DFT results

| formula | theory | remark | density [g/cm³] | Young's modulus [GPa] | mean coordination of the cations | mean bond length [Å] | formation energy [eV/atom] |
|---|---|---|---|---|---|---|---|
| amorphous Zr58La25Nb17 oxide | r2SCAN+rVV10 | a learned potential made the glass | 5.677 | 111 | 6.68 | 2.220 | -3.57 |